With transition-state theory on rev-vdW-DF2//r2SCAN+rVV10 (no better than guessing on published processes), we obtain for the initial uptake of tricarbonyl(trimethylenemethane)ruthenium with no inhibitor on clean Cu(110) vs. amorphous SiO2 with 4.1 OH/nm² (P_prec = 10 Pa) (remark: this method missed its lab check on sticking probabilities; first steps on ideal surfaces, not a film's selectivity; one patch of a glass that a learned potential made; the limits are for a further step that takes 1 s or no time; the reference surface relaxed to a lower form; the slab has a lower form; this approach missed its lab check on selectivity; uptake on Cu(110) may be too high) a lower bound on log10 of the ratio of uptake rates, Cu(110) to SiO2, at 250 °C of 7.9, a lower bound on log10 of the ratio of uptake rates, Cu(110) to SiO2, at 350 °C of 7.5, an orders of magnitude by which uptake on Cu(110) is faster than on SiO2 at 250 °C, upper limit of 10.3 and an orders of magnitude by which uptake on Cu(110) is faster than on SiO2 at 350 °C, upper limit of 11.6.